Relaxed structures from a DFT study of As on Al's site at the As core of the 90° Shockley partial in AlAs (F-43m)

They can include metastable forms and reference structures, such as a clean host or a free molecule. Learned potentials proposed many of the starting structures, and made any amorphous part.

The defect in the dipole's cell (Al287As289, charge -2), relaxed in r2SCAN:
576
Lattice="19.6482 -19.728 0.0167 22.0094 19.728 -0.0284 0 0 16.0645" pbc="T T T"
Al 22.725 -16.02 0.014
As 22.632 -13.555 0.009
Al 17.981 -12.757 0.008
As 10.982 -10.308 0.013
As 17.969 -10.289 0.008
As 24.908 -10.232 0.003
Al 20.294 -9.459 0.007
As 20.342 -6.996 0.009
As 27.26 -6.963 0.007
Al 22.664 -6.16 0.006
Al 8.616 -6.131 0.015
Al 29.573 -6.145 0.018
As 36.314 -3.825 0.008
As 8.526 -3.672 0.018
As 22.793 -3.7 0.007
As 29.695 -3.679 0.033
Al 3.825 -2.86 0.01
Al 18.211 -2.881 0.004
Al 25.116 -2.859 0.003
As 18.569 -0.436 -0.002
As 25.423 -0.406 -0.006
Al 1.117 0.415 0.016
Al 7.937 0.408 0.038
As 35.435 2.741 0.013
As 21.178 2.869 0
As 28.135 2.88 0.011
Al 23.505 3.713 0.003
Al 16.679 3.755 0.001
As 30.622 6.087 0.016
As 16.749 6.195 0.005
As 23.624 6.173 0.001
Al 32.969 6.913 -0.01
Al 19.046 6.998 0
Al 25.953 6.996 0.006
As 12.154 9.44 -0.015
As 19.07 9.446 0.003
As 25.995 9.459 -0.002
Al 14.458 10.234 0.016
Al 21.367 10.282 -0.005
Al 28.325 10.279 0.004
As 14.439 12.673 0.047
As 21.333 12.738 -0.009
As 28.303 12.745 -0.009
Al 16.737 13.476 0.001
Al 23.636 13.57 -0.013
As 23.528 16.027 -0.023
Al 18.905 16.821 -0.011
As 3.456 -0.412 0.073
Al 30.532 3.592 0.084
Al 32.026 -2.862 0.213
Al 13.969 0.616 0.256
As 32.681 -0.479 0.679
Al 11.646 0.61 1.365
As 12.262 -3.586 1.86
As 34.879 -0.651 1.896
As 10.959 2.937 1.923
As 16.965 -16.858 2.009
Al 19.274 -16.024 2.017
As 19.165 -13.563 2.014
As 26.063 -13.515 1.992
Al 14.461 -12.787 2.017
Al 21.477 -12.737 2.014
As 14.47 -10.298 2.012
As 21.452 -10.277 2.013
As 28.34 -10.26 1.998
Al 16.806 -9.462 2.018
Al 30.655 -9.497 2.006
Al 9.829 -9.419 2.025
Al 23.76 -9.44 2.013
As 30.656 -7.066 2.01
As 16.856 -6.99 2.023
As 23.799 -6.984 2.013
As 9.846 -6.921 2.019
Al 19.195 -6.169 2.018
Al 26.113 -6.165 2.009
Al 12.195 -6.073 1.951
As 5.043 -3.666 2.025
As 19.328 -3.706 2.026
As 26.215 -3.707 2.006
Al 35.208 -3.06 2.045
Al 21.669 -2.866 2.015
Al 28.527 -2.896 2.007
Al 14.703 -2.826 1.989
As 21.967 -0.412 2.019
As 28.842 -0.443 1.954
Al 17.535 0.401 2.037
Al 24.3 0.438 1.998
Al 39.368 0.418 1.985
As 4.224 2.874 2.002
As 17.755 2.862 2.009
As 24.65 2.887 2.016
Al 34.166 3.538 2
Al 20.055 3.699 2.013
Al 27.011 3.706 2.037
Al 6.485 3.764 1.965
Al 13.225 3.8 1.972
As 34.136 6.052 1.997
As 13.288 6.236 2.004
As 20.171 6.157 2.009
As 27.118 6.172 2.017
Al 8.711 7.027 1.958
Al 15.598 6.99 2.011
Al 22.478 7 2.009
Al 29.476 6.952 2.034
As 15.612 9.43 2.021
As 29.511 9.443 2.01
As 22.521 9.461 2.006
Al 17.913 10.242 2.014
Al 24.836 10.296 2.005
As 17.886 12.686 2.016
As 24.816 12.759 1.998
Al 20.168 13.542 2.003
Al 27.137 13.598 2
As 20.069 15.995 1.994
Al 22.346 16.847 1.988
As 22.037 19.302 1.998
Al 32.956 -6.289 2.1
Al 7.367 -2.79 2.06
As 15.261 -0.428 2.066
Al 4.656 0.428 2.057
As 31.727 2.761 2.105
As 32.935 -3.869 2.223
As 7.037 -0.339 2.18
Al 31.161 0.323 2.39
As 11.789 -0.391 3.677
Al 11.206 -2.765 3.93
Al 27.724 0.411 3.929
Al 35.845 0.395 3.903
As 20.438 -16.852 4.026
Al 22.737 -16.022 4.03
As 15.674 -13.575 4.021
As 22.626 -13.564 4.023
Al 17.998 -12.748 4.022
Al 24.924 -12.734 4.017
As 10.99 -10.286 4.03
As 17.98 -10.283 4.022
As 24.887 -10.282 4.019
Al 20.302 -9.457 4.021
Al 27.192 -9.478 4.011
Al 13.315 -9.414 4.012
As 20.349 -6.996 4.021
As 27.196 -7.04 4.018
As 13.34 -6.921 3.994
Al 29.514 -6.311 4.018
Al 22.668 -6.159 4.019
Al 15.699 -6.132 4.029
Al 8.691 -6.013 4.03
As 29.507 -3.895 4.003
As 15.801 -3.664 4.041
As 22.797 -3.701 4.018
As 8.723 -3.495 4.039
Al 3.81 -2.869 4.027
Al 18.184 -2.861 4.032
Al 25.119 -2.868 4.012
As 3.469 -0.416 4.024
As 25.402 -0.412 4
As 38.209 -0.432 3.956
Al 1.149 0.424 4.012
Al 14.084 0.389 4.041
As 28.193 2.849 4.036
As 35.453 2.84 3.995
As 14.311 2.864 3.967
As 21.183 2.873 4.023
As 7.558 3.02 4.001
Al 16.61 3.682 4.008
Al 23.507 3.72 4.02
Al 37.785 3.686 3.985
Al 9.858 3.794 3.953
As 16.715 6.14 4.016
As 9.852 6.24 3.962
As 23.634 6.184 4.016
Al 32.984 6.945 4.007
Al 12.15 7.027 4.008
Al 19.019 6.964 4.016
Al 25.962 7.019 4.017
As 19.058 9.416 4.017
As 12.149 9.462 4.014
As 26.018 9.489 4.011
Al 14.469 10.208 4.039
Al 21.356 10.266 4.014
Al 28.353 10.326 4.008
As 21.329 12.723 4.01
As 28.365 12.812 4.001
Al 16.744 13.477 4.035
Al 23.63 13.561 4.005
As 23.521 16.017 3.998
Al 18.916 16.84 3.996
As 36.334 -3.809 4.064
As 18.548 -0.416 4.095
Al 20.881 0.42 4.052
Al 30.615 3.613 4.104
As 30.637 6.106 4.061
As 14.463 12.636 4.07
Al 31.739 -3.03 4.204
Al 8.051 0.622 4.273
As 31.202 -0.624 4.728
Al 10.369 0.609 5.386
As 28.902 -0.598 5.821
As 34.881 -0.487 5.914
As 10.971 2.945 5.941
As 16.956 -16.858 6.03
Al 19.272 -16.029 6.036
As 19.163 -13.567 6.035
As 26.059 -13.516 6.041
Al 14.508 -12.735 6.029
Al 21.475 -12.744 6.034
As 14.492 -10.26 6.019
As 21.445 -10.283 6.033
As 28.339 -10.265 6.021
Al 23.753 -9.451 6.026
Al 30.651 -9.487 6.044
Al 9.831 -9.409 6.036
Al 16.826 -9.447 6.029
As 30.649 -7.051 6.05
As 16.873 -6.984 6.025
As 23.783 -6.997 6.03
As 9.846 -6.914 6.037
Al 19.209 -6.165 6.03
Al 26.096 -6.198 6.029
Al 12.194 -6.068 6.023
As 5.023 -3.697 6.026
As 19.346 -3.707 6.027
As 26.174 -3.748 6.029
As 12.252 -3.579 6.025
Al 28.489 -3.014 6.007
Al 35.153 -2.953 6.024
Al 21.686 -2.867 6.03
Al 7.334 -2.808 6.032
As 22.023 -0.419 6.036
Al 24.342 0.441 6.017
Al 39.345 0.415 5.965
As 4.213 2.88 6.03
As 17.725 2.861 6.025
As 24.658 2.893 6.023
Al 13.258 3.734 5.984
Al 20.038 3.69 6.023
Al 27.014 3.713 6.012
Al 34.278 3.68 6.031
Al 6.483 3.762 6.035
As 13.282 6.187 6.005
As 20.162 6.15 6.025
As 27.119 6.181 6.021
As 34.193 6.152 6.017
Al 8.712 7.018 5.984
Al 15.59 6.966 6.028
Al 22.471 6.993 6.021
Al 29.464 6.997 6.035
As 15.613 9.407 6.042
As 22.517 9.453 6.021
As 29.506 9.475 6.021
Al 17.915 10.224 6.028
Al 24.832 10.288 6.017
As 17.898 12.667 6.029
As 24.808 12.746 6.012
Al 20.174 13.547 6.017
Al 27.128 13.576 6.006
As 20.074 16.006 6.005
Al 22.353 16.856 6.007
As 22.047 19.315 5.994
Al 32.96 -6.297 6.085
As 32.929 -3.865 6.14
Al 14.664 -2.8 6.069
As 6.763 -0.408 6.107
Al 4.491 0.419 6.07
Al 17.358 0.414 6.087
As 31.942 2.826 6.116
As 14.976 -0.351 6.194
Al 32.645 0.435 6.373
As 10.229 -0.405 7.683
Al 10.845 -2.786 7.94
Al 27.917 0.429 7.927
Al 35.966 0.371 7.912
As 15.673 -13.57 8.043
As 22.628 -13.557 8.045
Al 17.998 -12.743 8.046
Al 24.918 -12.692 8.036
As 17.978 -10.276 8.043
As 24.899 -10.242 8.037
Al 20.302 -9.452 8.043
Al 13.325 -9.438 8.033
Al 27.211 -9.44 8.03
As 13.372 -6.961 8.011
As 20.348 -6.988 8.044
As 27.238 -6.988 8.04
Al 15.722 -6.155 8.037
Al 22.671 -6.156 8.042
As 36.31 -3.811 8.007
As 15.856 -3.697 8.033
As 22.806 -3.693 8.042
Al 3.831 -2.86 8.047
Al 18.218 -2.875 8.041
Al 25.134 -2.855 8.036
As 18.575 -0.432 8.034
As 25.533 -0.406 7.971
As 38.285 -0.442 7.988
Al 20.895 0.418 8.028
As 35.464 2.816 8.034
As 7.623 2.884 8.016
As 21.176 2.871 8.031
As 28.221 2.877 7.99
As 14.391 3.017 8.02
Al 23.502 3.715 8.024
Al 37.787 3.689 8.023
Al 9.876 3.777 7.957
Al 16.675 3.757 8.037
As 30.637 6.138 8.032
As 9.848 6.222 7.989
As 16.746 6.196 8.042
As 23.624 6.175 8.029
Al 12.154 6.999 8.016
Al 19.045 6.995 8.036
Al 25.951 7.003 8.025
Al 32.986 6.96 8.027
As 12.15 9.439 8.03
As 19.072 9.442 8.039
As 25.996 9.465 8.027
Al 14.464 10.21 8.049
Al 21.368 10.282 8.03
Al 28.324 10.289 8.031
As 21.337 12.737 8.027
As 28.304 12.753 8.023
Al 16.736 13.475 8.022
Al 23.64 13.571 8.023
As 23.536 16.027 8.016
Al 18.907 16.823 8.009
As 20.429 -16.853 8.05
Al 22.726 -16.02 8.051
As 10.99 -10.273 8.05
Al 29.552 -6.197 8.057
Al 8.619 -6.128 8.05
As 8.528 -3.67 8.054
As 29.617 -3.738 8.051
As 3.462 -0.412 8.113
Al 1.125 0.418 8.062
Al 7.939 0.408 8.074
Al 30.623 3.656 8.057
As 14.448 12.645 8.076
Al 31.947 -3.025 8.201
Al 13.967 0.617 8.292
As 32.495 -0.624 8.597
Al 11.646 0.611 9.401
As 34.788 -0.629 9.799
As 12.263 -3.584 9.896
As 26.063 -13.512 10.028
As 14.473 -10.295 10.048
As 21.454 -10.275 10.05
As 28.337 -10.255 10.037
Al 23.763 -9.436 10.05
As 23.805 -6.979 10.049
Al 26.118 -6.157 10.047
Al 12.197 -6.071 9.989
As 26.23 -3.698 10.046
Al 35.181 -3.055 10.026
Al 14.704 -2.824 10.024
As 22.018 -0.411 10.036
As 28.835 -0.438 9.985
Al 24.372 0.428 9.993
Al 39.326 0.412 10.022
As 4.226 2.876 10.038
As 10.959 2.937 9.959
As 17.755 2.864 10.043
As 24.663 2.883 10.02
Al 34.166 3.548 10.042
Al 20.057 3.7 10.045
Al 27.019 3.703 10.002
Al 6.486 3.766 10.001
Al 13.224 3.8 10.007
As 34.139 6.058 10.028
As 13.288 6.237 10.041
As 20.172 6.158 10.043
As 27.122 6.171 10.024
Al 8.711 7.031 9.996
Al 15.598 6.991 10.049
Al 22.48 6.999 10.04
Al 29.47 6.977 10.046
As 22.523 9.46 10.039
As 29.509 9.46 10.038
Al 17.91 10.246 10.044
Al 24.838 10.295 10.037
As 17.88 12.692 10.041
As 24.818 12.758 10.034
Al 20.164 13.545 10.032
Al 27.138 13.597 10.036
As 20.06 15.999 10.019
Al 22.339 16.849 10.018
As 22.008 19.303 10.023
As 16.962 -16.86 10.056
Al 19.272 -16.025 10.059
As 19.164 -13.564 10.055
Al 14.464 -12.784 10.053
Al 21.476 -12.736 10.053
Al 16.809 -9.46 10.053
Al 30.649 -9.487 10.052
Al 9.831 -9.414 10.066
As 30.645 -7.052 10.065
As 16.861 -6.987 10.058
As 9.847 -6.917 10.057
Al 32.96 -6.324 10.123
Al 19.201 -6.165 10.054
As 5.045 -3.667 10.063
As 19.341 -3.702 10.06
Al 21.686 -2.862 10.051
Al 28.546 -2.893 10.062
Al 7.368 -2.789 10.096
As 15.263 -0.427 10.1
Al 4.659 0.429 10.095
Al 17.536 0.403 10.07
As 31.716 2.823 10.091
As 15.611 9.432 10.063
As 32.938 -3.914 10.209
As 7.039 -0.339 10.216
Al 31.108 0.42 10.277
As 11.79 -0.391 11.712
Al 27.208 -9.438 12.048
As 13.338 -6.931 12.029
Al 11.205 -2.765 11.964
As 25.429 -0.404 12.033
As 38.137 -0.445 11.963
Al 35.7 0.283 12.03
Al 1.132 0.42 12.039
Al 27.744 0.459 11.972
As 35.407 2.754 12.023
As 14.314 2.863 12
As 21.193 2.87 12.048
As 28.137 2.892 12.036
As 7.56 3.022 12.034
Al 37.74 3.644 12.029
Al 16.612 3.684 12.042
Al 23.52 3.712 12.037
Al 9.859 3.796 11.988
As 9.854 6.243 11.997
As 23.639 6.176 12.042
Al 32.976 6.915 12.048
Al 12.151 7.033 12.043
Al 19.02 6.968 12.049
Al 25.967 7.008 12.038
As 19.056 9.422 12.048
As 26.02 9.48 12.04
Al 21.355 10.268 12.045
Al 28.352 10.321 12.046
As 21.323 12.725 12.04
As 28.365 12.808 12.038
Al 23.625 13.561 12.037
As 23.512 16.017 12.029
Al 18.892 16.84 12.018
As 20.44 -16.851 12.062
Al 22.739 -16.017 12.065
As 15.649 -13.61 12.058
As 22.633 -13.556 12.058
Al 17.977 -12.765 12.061
Al 24.931 -12.718 12.052
As 10.988 -10.308 12.067
As 17.972 -10.296 12.057
As 24.904 -10.261 12.054
Al 20.297 -9.462 12.057
Al 13.309 -9.428 12.05
As 20.353 -6.999 12.056
As 27.232 -6.987 12.057
Al 22.673 -6.155 12.057
Al 29.544 -6.199 12.073
Al 15.697 -6.138 12.063
Al 8.69 -6.015 12.067
As 29.607 -3.752 12.073
As 36.306 -3.798 12.064
As 15.803 -3.668 12.073
As 22.815 -3.696 12.056
As 8.722 -3.496 12.074
Al 3.803 -2.869 12.059
Al 18.186 -2.862 12.061
Al 25.143 -2.859 12.059
As 3.457 -0.417 12.053
As 18.563 -0.418 12.118
Al 14.085 0.389 12.074
Al 20.902 0.416 12.066
Al 30.522 3.654 12.07
As 16.716 6.142 12.053
As 30.616 6.13 12.074
As 12.149 9.468 12.052
Al 14.465 10.225 12.079
As 14.451 12.654 12.118
Al 16.731 13.494 12.053
Al 31.884 -2.899 12.188
As 32.261 -0.47 12.168
Al 8.052 0.623 12.308
Al 10.369 0.61 13.419
As 28.805 -0.387 13.997
Al 24.333 0.439 14.048
Al 39.3 0.388 13.984
As 10.974 2.945 13.973
Al 13.261 3.734 14.016
As 13.285 6.186 14.035
Al 8.715 7.031 14.015
Al 24.834 10.28 14.048
As 24.806 12.741 14.043
Al 20.163 13.55 14.046
Al 27.125 13.573 14.04
As 20.055 16.006 14.032
Al 22.335 16.856 14.034
As 22.022 19.314 14.014
As 16.94 -16.878 14.061
Al 19.256 -16.039 14.066
As 19.158 -13.574 14.067
As 26.063 -13.509 14.073
Al 14.443 -12.816 14.063
Al 21.472 -12.741 14.066
As 14.462 -10.321 14.051
As 21.453 -10.277 14.065
As 28.345 -10.25 14.053
Al 16.8 -9.48 14.061
Al 30.653 -9.46 14.073
Al 9.829 -9.423 14.071
Al 23.763 -9.433 14.059
As 16.86 -7.008 14.056
As 23.809 -6.974 14.065
As 30.657 -7.021 14.082
As 9.844 -6.925 14.07
Al 19.198 -6.178 14.061
Al 32.952 -6.22 14.129
Al 12.191 -6.075 14.055
Al 26.125 -6.146 14.067
As 5.019 -3.7 14.057
As 19.339 -3.717 14.057
As 26.248 -3.684 14.074
As 12.252 -3.584 14.057
Al 21.68 -2.873 14.059
Al 28.576 -2.874 14.084
Al 35.208 -2.91 14.077
Al 7.33 -2.808 14.064
Al 14.663 -2.802 14.099
As 34.803 -0.542 14.077
As 6.759 -0.408 14.136
As 22.017 -0.423 14.063
Al 4.486 0.419 14.097
Al 17.365 0.411 14.111
As 31.667 2.73 14.095
As 4.216 2.882 14.061
As 17.732 2.859 14.055
As 24.647 2.89 14.056
Al 34.177 3.451 14.065
Al 20.048 3.688 14.052
Al 26.993 3.72 14.058
Al 6.486 3.768 14.066
As 34.117 5.993 14.051
As 20.166 6.15 14.055
As 27.111 6.182 14.057
Al 15.59 6.974 14.061
Al 22.478 6.988 14.051
Al 29.46 6.979 14.079
As 15.611 9.417 14.079
As 22.518 9.449 14.051
As 29.504 9.46 14.06
Al 17.911 10.237 14.057
As 17.885 12.68 14.055
As 32.95 -3.792 14.194
As 14.98 -0.354 14.223
As 31.251 0.214 14.254
As 10.227 -0.406 15.714
As 13.365 -6.978 16.04
Al 10.843 -2.788 15.97
As 38.322 -0.451 16.045
Al 35.976 0.285 15.977
Al 27.752 0.445 16.042
As 7.625 2.885 16.045
Al 37.744 3.66 16.045
Al 9.877 3.778 15.987
As 9.85 6.223 16.016
Al 12.156 7 16.042
As 20.429 -16.855 16.075
As 15.654 -13.595 16.072
Al 24.921 -12.684 16.066
Al 13.313 -9.459 16.06
Al 27.22 -9.42 16.06
Al 15.714 -6.165 16.065
As 15.85 -3.705 16.063
Al 20.886 0.417 16.055
As 14.394 3.015 16.05
